Computed values

formula  symmetry  theory  remark  result
Be<sub>4</sub>ZnSe<sub>2</sub>Te<sub>3</sub>  I-4m2, tetragonal  r²SCAN  -  hole mass (harmonic mean over directions) 0.337 m_e
HgCsRbTe  F-43m, cubic  AM05  -  hole mass (harmonic mean over directions) 0.911 m_e; shear modulus (Hill average) 7.51 GPa; Young's modulus (Hill average) 19.30 GPa; elastic constant C11 20.39 GPa; elastic constant C12 12.31 GPa
KCsH<sub>4</sub>N<sub>2</sub>  Pm, monoclinic  rMS-RPBEl  doubtful  hole mass (harmonic mean over directions) 1.972 m_e
Cd<sub>3</sub>MgTe<sub>3</sub>Se  Pm, monoclinic  r²SCAN  -  hole mass (harmonic mean over directions) 0.345 m_e; highest zone-centre vibration of the computed cell 259.9 cm⁻¹
BaAuO4  P-1  LDA+U  doubtful  hole mass (harmonic mean over directions) 2.327 m_e
NaC<sub>2</sub>O<sub>2</sub>  C2/m, monoclinic  OFR2  -  hole mass (harmonic mean over directions) 2.742 m_e
LaZnAsO  R-3m  r²SCAN  -  hole mass (harmonic mean over directions) 0.362 m_e
Al<sub>4</sub>BAs<sub>5</sub>  R3m, rhombohedral  LDA  -  hole mass (harmonic mean over directions) 0.203 m_e
AgSbO2  Pnma  BLYP  -  hole mass (harmonic mean over directions) 0.993 m_e
InSbS3  C2/m  r2SCAN+D3(BJ)  -  hole mass (harmonic mean over directions) 0.788 m_e
cadmium aluminum oxide  P-42m, tetragonal  GGA-PBEsol  doubtful  hole mass (harmonic mean over directions) 4.604 m_e
AgBGeO4  I-4  MS-PBEl  doubtful  hole mass (harmonic mean over directions) 3.284 m_e